Simulation summary

Crystal & Symmetry & Case & Functional & Remark & Result \\
\hline
bilayer Ga$_{2}$S$_{3}$ in the α-In$_{2}$Se$_{3}$ structure with oppositely polarized layers (octahedral sides inward, AbBcA BaCcB stacking) & - & stacking written from the bottom layer up, anion sites capitalized & optB86b-vdW & not checked against measurements & electrostatic potential step (vacuum above minus below) 33.8 mV; interlayer shear mode of rigid layers 16.1 cm-1; interlayer breathing mode of rigid layers 28.8 cm-1; mean electrostatic potential at the upper layer's atoms minus the lower's 31.2 mV \\
gaseous ReI3 & - & name: rhenium triiodide & PBE0-D3(BJ)//ωB97X-D3(BJ) & not checked against measurements & vertical ionization energy 7.88 eV; adiabatic ionization energy 7.59 eV; adiabatic electron affinity 2.81 eV \\
a Si vacancy near the interface of SiO2 on the polar faces of 4H-SiC (model 4) & - & 3.8 Å into the 4H-SiC from interface 2, the C face, (000-1), of 4H-SiC against SiO2, at a site bonded to 4 C & HISS & one site in one model; the defect moves or rebonds away from this site; the same calculation in HSE06 missed its lab check & effective correlation energy U (charge +1) 0.78 eV; effective correlation energy U (charge 0) -0.20 eV; effective correlation energy U (charge -1) 0.70 eV \\
a-Al$_{2}$O$_{3}$ with a surface OH coverage of 7.2 per nm² & - & reaction OH* + pyrrole → NC4H4* + H2O, 10 Pa gas pressure, 1.11 nm² cell & transition-state theory on ωB97M-V//r2SCAN+rVV10 & r2SCAN+rVV10 missed its lab check on sticking probabilities; includes a surface proton's move; one patch of a glass that a learned potential made; other bonds change too; the slab has a lower form & log10 of the net rate per site in s⁻¹, ignoring competing reactions (150 °C) -7.7; log10 of the net rate per site in s⁻¹, ignoring competing reactions (250 °C) -5.6; log10 of the net rate per site in s⁻¹, ignoring competing reactions (350 °C) -4.2; log10 of the net rate per site in s⁻¹, ignoring competing reactions (450 °C) -3.2 \\
bond scission of adsorbed Mo(CH$_{2}$CHCHCH$_{2}$) that gives Mo(CH$_{2}$CHCHCH)* and H* on molybdenum (110) & - & - & rev-vdW-DF2 & - & C-H distance in the transition state (breaking bond) 1.66 Å; magnitude of the transition state's imaginary frequency (rigid slab) 887 cm-1; net Bader charge on the adsorbate in the transition state -1.21 e; zero-point correction to the forward barrier -0.12 eV \\
regular Si-O bond near the interface of SiO2 on GaN(1-100) & - & 1.3 Å into the amorphous SiO2 from interface 1, total charge 0, reaction: Si-O + H2 → Si-H + H-O & r2SCAN & one path at one site in one model; not checked against measurements & forward barrier 2.90 eV; reverse barrier 1.35 eV; reaction energy (final less initial state) 1.55 eV \\
gas-phase dissociation AlMe(NMe2) → Al(NMe2) + CH3 & - & - & r2SCAN-D4//ωB97X-D3(BJ) & not checked against measurements & bond dissociation energy at 0 K 1.77 eV \\
dehydrated amorphous SiO$_{2}$ surface exposing strained silicon atoms and bearing 1.4 free OH groups per square nanometer & - & surface Si atom (bonded to 3 O, and to N of the adsorbate; 1.0 Å below the adsorbate-free surface's top heavy atom) beside reacted trisilylamine (split into H6NSi2 (on Si) and SiH3 (on O)), adsorbed at a surface density of 0.69 × 10¹⁴ per cm² & r2SCAN ΔSCF on r2SCAN+rVV10 geometries & its lab check passed, but had no case like this; one small patch, and a learned potential made the glass; the surface is metastable, as it has a lower form; other products may be lower & core-level Si 2p3/2 binding energy (from the vacuum level of the adsorbate-free surface, calibrated to one measured line) 108.75 eV; core-level Si 2p3/2 binding-energy shift (relative to the substrate's own line) -0.06 eV; initial-state part of the Si 2p3/2 shift (relative to the substrate's own line) 0.11 eV; final-state (screening) part of the Si 2p3/2 shift (relative to the substrate's own line) -0.17 eV \\
amorphous form of InGaZnO$_{4}$ & - & O atom (bonded to 2 Ga and 2 Zn at 1.88 to 2.07 Å), quenched structure 4, no defects & r2SCAN & such values missed their lab check; a learned potential made the glass & quadrupole coupling C_Q of ¹⁷O 4.09 MHz; field-gradient asymmetry η 0.31 \\
Mo$_{48}$Si$_{12}$C$_{40}$ with an amorphous structure & - & melt-and-quench method & PBEsol & some light atoms bonded to each other; a learned potential made the glass & density 7.66 g/cm³ \\
reaction Hacac* → acac* + H* on Si-terminated IrSi(011) (axes b < a < c) & - & Hacac: acetylacetone (enol), acac: acetylacetonate & optB88-vdW//rev-vdW-DF2 & not checked against measurements & reaction energy (each species adsorbed separately) -0.38 eV \\
zinc-blende SiGe & F-43m & C on Si's site next to interstitial H, an ordered alloy, charge 0, spin 1/2, about C3v symmetry, nucleus: Ge with 4 Si at 2.39 to 2.40 Å, 7.54 Å from the atom with the most spin, mean of 3 alike & DD-PBE0 on HSE06 geometries & - & net spin on the atom (in its Voronoi cell) 0.007 electrons \\